Calculated properties

r²SCAN+rVV10 gives C18H24O2 [P-1, no. 2] a bulk-to-shear modulus ratio of 2.04, a speed of longitudinal sound waves of 4.19 km/s, a S-wave velocity VS of 2.28 km/s, an average elastic wave velocity vm of 2.54 km/s, a Debye temp. of 378 K and a minimum lattice contribution to the thermal conductivity of 1.2 W m⁻¹ K⁻¹.

r²SCAN predicts that Y4PtAu3 [Pmm2, no. 25] (remark: metallic, and in good metals electrons carry most of the heat) has a bulk-to-shear modulus ratio of 3.74, a speed of longitudinal sound waves of 3.55 km/s, a S-wave velocity VS of 1.58 km/s, an average elastic wave velocity vm of 1.78 km/s, a Debye temp. of 185 K and a minimum lattice contribution to the thermal conductivity of 0.46 W m⁻¹ K⁻¹.

r²SCAN+rVV10 gives BaMn2Se3 [Cmcm, no. 63] a bulk-to-shear modulus ratio of 1.91, a speed of longitudinal sound waves of 3.87 km/s, a S-wave velocity VS of 2.15 km/s, an average elastic wave velocity vm of 2.39 km/s, a Debye temp. of 245 K and a minimum lattice contribution to the thermal conductivity of 0.54 W m⁻¹ K⁻¹.

r²SCAN predicts that NbNiCuIn [F-43m, no. 216] (remark: metallic, and in good metals electrons carry most of the heat) has a bulk-to-shear modulus ratio of 3.08, a speed of longitudinal sound waves of 5.12 km/s, a S-wave velocity VS of 2.44 km/s, an average elastic wave velocity vm of 2.74 km/s, a Debye temp. of 332 K and a minimum lattice contribution to the thermal conductivity of 0.92 W m⁻¹ K⁻¹.

r²SCAN+U predicts that CrW3(PO4)6 [P1, no. 1] has a bulk-to-shear modulus ratio of 1.48, a speed of longitudinal sound waves of 5.24 km/s, a S-wave velocity VS of 3.13 km/s, an average elastic wave velocity vm of 3.46 km/s, a Debye temp. of 432 K and a minimum lattice contribution to the thermal conductivity of 1.1 W m⁻¹ K⁻¹.

r²SCAN predicts that Sr2CuAuAs2 [P-6m2] (remark: metallic, and in good metals electrons carry most of the heat) has a bulk-to-shear modulus ratio of 1.63, a speed of longitudinal sound waves of 4.10 km/s, a S-wave velocity VS of 2.38 km/s, an average elastic wave velocity vm of 2.64 km/s, a Debye temp. of 274 K and a minimum lattice contribution to the thermal conductivity of 0.60 W m⁻¹ K⁻¹.

r²SCAN gives LaAsP4 [P21/m, no. 11] a bulk-to-shear modulus ratio of 1.97, a speed of longitudinal sound waves of 4.96 km/s, a S-wave velocity VS of 2.73 km/s, an average elastic wave velocity vm of 3.04 km/s, a Debye temp. of 318 K and a minimum lattice contribution to the thermal conductivity of 0.71 W m⁻¹ K⁻¹.

r²SCAN predicts that Ca6RhGa2 [P-62m] (remark: metallic, and in good metals electrons carry most of the heat) has a bulk-to-shear modulus ratio of 1.94, a speed of longitudinal sound waves of 4.34 km/s, a S-wave velocity VS of 2.40 km/s, an average elastic wave velocity vm of 2.67 km/s, a Debye temp. of 262 K and a minimum lattice contribution to the thermal conductivity of 0.55 W m⁻¹ K⁻¹.

r²SCAN predicts that Ba8PtAu4 [R-3m, no. 166] (remark: metallic, and in good metals electrons carry most of the heat) has a bulk-to-shear modulus ratio of 2.07, a speed of longitudinal sound waves of 2.24 km/s, a S-wave velocity VS of 1.21 km/s, an average elastic wave velocity vm of 1.36 km/s, a Debye temp. of 114 K and a minimum lattice contribution to the thermal conductivity of 0.21 W m⁻¹ K⁻¹.

r²SCAN gives HfMoAl [Imma, no. 74] (remark: metallic, and in good metals electrons carry most of the heat) a bulk-to-shear modulus ratio of 1.95, a speed of longitudinal sound waves of 5.37 km/s, a S-wave velocity VS of 2.96 km/s, an average elastic wave velocity vm of 3.30 km/s, a Debye temp. of 378 K and a minimum lattice contribution to the thermal conductivity of 0.93 W m⁻¹ K⁻¹.

r²SCAN gives La2MgPt3Al4 [P-4m2, no. 115] (remark: metallic, and in good metals electrons carry most of the heat) a bulk-to-shear modulus ratio of 3.45, a speed of longitudinal sound waves of 4.23 km/s, a S-wave velocity VS of 1.93 km/s, an average elastic wave velocity vm of 2.18 km/s, a Debye temp. of 238 K and a minimum lattice contribution to the thermal conductivity of 0.61 W m⁻¹ K⁻¹.

r²SCAN+U predicts that BaVOF4 [Fdd2, no. 43] has a bulk-to-shear modulus ratio of 2.16, a speed of longitudinal sound waves of 4.30 km/s, a S-wave velocity VS of 2.30 km/s, an average elastic wave velocity vm of 2.57 km/s, a Debye temp. of 315 K and a minimum lattice contribution to the thermal conductivity of 0.84 W m⁻¹ K⁻¹.

r²SCAN gives ordered Hg0.5Zn0.5S [R3m, no. 160] a bulk-to-shear modulus ratio of 3.00, a speed of longitudinal sound waves of 3.97 km/s, a S-wave velocity VS of 1.91 km/s, an average elastic wave velocity vm of 2.14 km/s, a Debye temp. of 226 K and a minimum lattice contribution to the thermal conductivity of 0.54 W m⁻¹ K⁻¹.

r²SCAN predicts that Mg3NiGa3 [C2/m, no. 12] (remark: metallic, and in good metals electrons carry most of the heat) has a bulk-to-shear modulus ratio of 2.29, a speed of longitudinal sound waves of 4.83 km/s, a S-wave velocity VS of 2.54 km/s, an average elastic wave velocity vm of 2.84 km/s, a Debye temp. of 324 K and a minimum lattice contribution to the thermal conductivity of 0.81 W m⁻¹ K⁻¹.

r²SCAN gives Ba5SnGe2 [I4/mcm] (remark: metallic, and in good metals electrons carry most of the heat) a bulk-to-shear modulus ratio of 1.57, a speed of longitudinal sound waves of 3.11 km/s, a S-wave velocity VS of 1.82 km/s, an average elastic wave velocity vm of 2.02 km/s, a Debye temp. of 176 K and a minimum lattice contribution to the thermal conductivity of 0.32 W m⁻¹ K⁻¹.

r²SCAN+rVV10 gives Bi2TeI [R-3m, no. 166] a bulk-to-shear modulus ratio of 1.89, a speed of longitudinal sound waves of 2.27 km/s, a S-wave velocity VS of 1.27 km/s, an average elastic wave velocity vm of 1.41 km/s, a Debye temp. of 125 K and a minimum lattice contribution to the thermal conductivity of 0.24 W m⁻¹ K⁻¹.

r²SCAN+U gives Ca2Fe2O5 [Ima2, no. 46] a bulk-to-shear modulus ratio of 2.17, a speed of longitudinal sound waves of 7.39 km/s, a S-wave velocity VS of 3.95 km/s, an average elastic wave velocity vm of 4.41 km/s, a Debye temp. of 567 K and a minimum lattice contribution to the thermal conductivity of 1.6 W m⁻¹ K⁻¹.

r²SCAN predicts that ZnMnSnSe4 [Imma, no. 74] (remark: metallic, and in good metals electrons carry most of the heat) has a bulk-to-shear modulus ratio of 2.42, a speed of longitudinal sound waves of 4.18 km/s, a S-wave velocity VS of 2.16 km/s, an average elastic wave velocity vm of 2.42 km/s, a Debye temp. of 250 K and a minimum lattice contribution to the thermal conductivity of 0.57 W m⁻¹ K⁻¹.

r²SCAN predicts that Y3Al3Sn2 [Cmcm, no. 63] (remark: metallic, and in good metals electrons carry most of the heat) has a bulk-to-shear modulus ratio of 1.67, a speed of longitudinal sound waves of 4.99 km/s, a S-wave velocity VS of 2.88 km/s, an average elastic wave velocity vm of 3.20 km/s, a Debye temp. of 332 K and a minimum lattice contribution to the thermal conductivity of 0.73 W m⁻¹ K⁻¹.

r²SCAN gives Sc3IrCu2 [P-3m1, no. 164] (remark: metallic, and in good metals electrons carry most of the heat) a bulk-to-shear modulus ratio of 2.50, a speed of longitudinal sound waves of 4.95 km/s, a S-wave velocity VS of 2.53 km/s, an average elastic wave velocity vm of 2.83 km/s, a Debye temp. of 329 K and a minimum lattice contribution to the thermal conductivity of 0.85 W m⁻¹ K⁻¹.

r²SCAN gives ordered Sr0.5Ca0.5Zn2 [Imm2, no. 44] (remark: metallic, and in good metals electrons carry most of the heat) a bulk-to-shear modulus ratio of 2.00, a speed of longitudinal sound waves of 3.88 km/s, a S-wave velocity VS of 2.13 km/s, an average elastic wave velocity vm of 2.37 km/s, a Debye temp. of 252 K and a minimum lattice contribution to the thermal conductivity of 0.58 W m⁻¹ K⁻¹.

r²SCAN predicts that La3Ni4Ge2Si2 [Immm] (remark: metallic, and in good metals electrons carry most of the heat) has a bulk-to-shear modulus ratio of 2.68, a speed of longitudinal sound waves of 4.83 km/s, a S-wave velocity VS of 2.41 km/s, an average elastic wave velocity vm of 2.70 km/s, a Debye temp. of 302 K and a minimum lattice contribution to the thermal conductivity of 0.76 W m⁻¹ K⁻¹.

r²SCAN+rVV10 predicts that Ca2BiF [P21/c, no. 14] has a bulk-to-shear modulus ratio of 1.77, a speed of longitudinal sound waves of 3.95 km/s, a S-wave velocity VS of 2.24 km/s, an average elastic wave velocity vm of 2.49 km/s, a Debye temp. of 251 K and a minimum lattice contribution to the thermal conductivity of 0.54 W m⁻¹ K⁻¹.

r²SCAN predicts that Ca3Au4Ga7 [C2/m, no. 12] (remark: metallic, and in good metals electrons carry most of the heat) has a bulk-to-shear modulus ratio of 2.69, a speed of longitudinal sound waves of 3.69 km/s, a S-wave velocity VS of 1.84 km/s, an average elastic wave velocity vm of 2.06 km/s, a Debye temp. of 228 K and a minimum lattice contribution to the thermal conductivity of 0.56 W m⁻¹ K⁻¹.